Computed values

Formula	Space group	Theory	Remark	E_form [eV atom⁻¹]
Zn3PAs	Cmme	PBE	-	0.01
NaBiSSe	I41md	PBEsol	-	-0.72
ordered Cd0.375Zn0.625O	Pm	MACE-MPA-0+D3(BJ) (machine-learned potential)	-	-1.40
ordered HgTe0.5S0.5	R-3m	PET-MAD-S 1.6 (machine-learned potential)	-	-0.04
CaLaRu2O6	Fm-3m	PBE	-	-1.82
ordered Si1.5Ge0.5C	P3m1	rev-vdW-DF2	-	0.11
ScZrGa2	Pmmm	PBEsol	-	-0.59
W3MoS2Se6	P3m1	r2SCAN+rVV10	doubtful: it includes the strain energy of another functional's geometry	-0.72
TaNbC	P3m1	PW91	doubtful: it includes the strain energy of another functional's geometry	-0.63
LuScTa2O8	I-4	LAK	doubtful: it includes the strain energy of another functional's geometry	-3.60
MoNb2CN2	P3m1	r2SCAN	-	-0.69
Ba2SnZrO6	P4/mmm	MACE-MPA-0 (machine-learned potential)	-	-2.86